[DFT (r2SCAN)] AlN (P63mc), cleavage through a sheet of Si on N sites in the (10-10) plane, wurtzite structure, 1.62 Si per nm² or 1 per 4 primitive cells of the plane, neutral cell, cut between atomic planes 1.79 Å apart, with Al and N outermost on both sides (remark: on a k-mesh that may miss the band edges): calculated E_g (rigid opening δ = 0.25 Å) = 0.90 eV, calculated E_g (rigid opening δ = 0.45 Å) = 0.92 eV, calculated E_g (rigid opening δ = 0.65 Å) = 0.90 eV, calculated E_g (rigid opening δ = 0.9 Å) = 0.86 eV, calculated E_g (rigid opening δ = 1.4 Å) = 0.83 eV, calculated E_g (rigid opening δ = 2.2 Å) = 0.86 eV
[HSE06 on r²SCAN geometries] zinc oxide (ZnO) (P63mc, hexagonal), wurtzite, under hydrostatic tensile stress (remark: on a coarse k-mesh that may miss the band edges): E_g at σ_max(r2SCAN) = 1.77 eV